[RPBE] Σ83 (735)[11-2] symmetric tilt grain boundary in rock-salt TiN (remark: not checked against measurements): work of separation = 2.25 J/m²
[r2SCAN-D4//ωB97X-D3(BJ)] gas-phase electron-impact dissociative ionization e + GeS2 → GeS⁺ + S + 2e (remark: not checked against measurements): thermochemical threshold energy at 0 K = 12.88 eV
[LAK on r2SCAN geometries] a-GaZnO (Ga:Zn = 5:1), O atom (bonded to 3 Ga; 2.99 Å from the defect) at an O vacancy holding one H (charge +1; as H on metal; the missing O was bonded to 3 Ga; nearest metals Ga at 1.8 Å, Ga at 2.0 Å, Ga at 2.0 Å, Zn at 3.2 Å and Ga at 3.4 Å) (remark: such values missed their lab check; a learned potential made the glass; includes a lasting rearrangement of the glass): quadrupole coupling C_Q of ¹⁷O = 2.63 MHz
[LAK on r2SCAN geometries] a-GaZnO (Ga:Zn = 1:2), 84 O atoms, quenched structure 2, no defects (remark: such values missed their lab check; a learned potential made the glass): mean size of the quadrupole coupling C_Q of ¹⁷O (over all) = 3.46 MHz, mean size of the quadrupole coupling C_Q of ¹⁷O (over the 39 bonded to 3 metals) = 4.50 MHz, mean size of the quadrupole coupling C_Q of ¹⁷O (over the 44 bonded to 4 metals) = 2.51 MHz